At the r2SCAN+rVV10 level, CoTaS4 (Pmn2_1) shows an electron affinity of an isolated layer of 5.63 eV, a layer thickness between outermost atomic planes of 3.10 Å, a single-layer strain on separation from the parent crystal of 0.0 %, an interlayer distance in the bulk crystal of 5.83 Å and a min. interlayer contact length of 3.49 Å.
According to r2SCAN+rVV10, WMoTe4 (Cmm2) has an electron affinity of an isolated layer of 3.81 eV, a layer thickness between outermost atomic planes of 3.59 Å, an interlayer distance in the bulk crystal of 7.26 Å and a min. interlayer contact length of 4.07 Å.
At the r2SCAN+rVV10 level, TaSe2 (Pm) shows an electron affinity of an isolated layer of 5.38 eV, a layer thickness between outermost atomic planes of 3.35 Å, a single-layer strain on separation from the parent crystal of 0.0 %, an interlayer distance in the bulk crystal of 6.49 Å and a min. interlayer contact length of 3.73 Å.
According to r2SCAN+rVV10, Ba2SeBr2 (R-3m) has an electron affinity of an isolated layer of 3.29 eV, a layer thickness between outermost atomic planes of 6.98 Å, a single-layer strain on separation from the parent crystal of -0.3 %, an interlayer distance in the bulk crystal of 9.82 Å and a min. interlayer contact length of 4.00 Å.
According to r2SCAN+rVV10, Mg(NH3)(H5BN)2 (P21/c) has an electron affinity of an isolated layer of 0.35 eV, a layer thickness between outermost atomic planes of 8.24 Å, an interlayer distance in the bulk crystal of 7.78 Å and a min. interlayer contact length of 2.09 Å.
At the r2SCAN+rVV10 level, YTeO3(NO3) (Cmce) shows an electron affinity of an isolated layer of 3.37 eV, a layer thickness between outermost atomic planes of 6.03 Å, an interlayer distance in the bulk crystal of 7.66 Å and a min. interlayer contact length of 2.77 Å.
According to r2SCAN+U+rVV10, MgMn2I6 (C2/m) has an electron affinity of an isolated layer of 3.22 eV, a layer thickness between outermost atomic planes of 3.34 Å, a single-layer strain on separation from the parent crystal of 0.0 %, an interlayer distance in the bulk crystal of 6.88 Å and a min. interlayer contact length of 4.27 Å.
According to r2SCAN+rVV10, TeSe2 (R-3m) has an electron affinity of an isolated layer of 5.06 eV, a layer thickness between outermost atomic planes of 3.32 Å, a single-layer strain on separation from the parent crystal of -0.2 %, an interlayer distance in the bulk crystal of 6.18 Å and a min. interlayer contact length of 3.64 Å.
According to r2SCAN+rVV10, KLiSnS2 (C2/m) has an electron affinity of an isolated layer of 2.54 eV, a layer thickness between outermost atomic planes of 5.70 Å, an interlayer distance in the bulk crystal of 7.41 Å and a min. interlayer contact length of 3.87 Å.
At the r2SCAN+rVV10 level, InTeCl (P2_1/c) shows an electron affinity of an isolated layer of 4.10 eV, a layer thickness between outermost atomic planes of 6.08 Å, an interlayer distance in the bulk crystal of 7.39 Å and a min. interlayer contact length of 3.56 Å.
According to r2SCAN+rVV10, HfPoSe4 (P2/m) has an electron affinity of an isolated layer of 4.47 eV, a layer thickness between outermost atomic planes of 3.25 Å, a single-layer strain on separation from the parent crystal of 0.0 %, an interlayer distance in the bulk crystal of 6.20 Å and a min. interlayer contact length of 3.69 Å.
According to r2SCAN+rVV10, AmSI (R-3m) has an electron affinity of an isolated layer of 5.52 eV, a net magnetic moment of the monolayer of 6 μB per formula unit, a layer thickness between outermost atomic planes of 7.51 Å, a single-layer strain on separation from the parent crystal of 0.0 %, an interlayer distance in the bulk crystal of 10.76 Å and a min. interlayer contact length of 4.20 Å.
According to r2SCAN+rVV10, ZrTeSe4 (C2/m) has an electron affinity of an isolated layer of 4.73 eV, a layer thickness between outermost atomic planes of 3.19 Å, a single-layer strain on separation from the parent crystal of 0.0 %, an interlayer distance in the bulk crystal of 6.13 Å and a min. interlayer contact length of 3.64 Å.
According to r2SCAN+rVV10, Cu3(SeO3)2F2 (C2/m) has an electron affinity of an isolated layer of 4.28 eV, a layer thickness between outermost atomic planes of 3.89 Å, an interlayer distance in the bulk crystal of 6.31 Å and a min. interlayer contact length of 2.60 Å.
According to r2SCAN+rVV10, PbHI3 (P-1) has an electron affinity of an isolated layer of 3.76 eV, a layer thickness between outermost atomic planes of 7.09 Å, an interlayer distance in the bulk crystal of 8.38 Å and a min. interlayer contact length of 3.79 Å.
At the r2SCAN+U+rVV10 level, Li2MnBr6 (P-31m) shows an electron affinity of an isolated layer of 6.52 eV, a net magnetic moment of the monolayer of 3 μB per formula unit, a layer thickness between outermost atomic planes of 2.90 Å, a single-layer strain on separation from the parent crystal of 0.2 %, an interlayer distance in the bulk crystal of 6.21 Å and a min. interlayer contact length of 3.87 Å.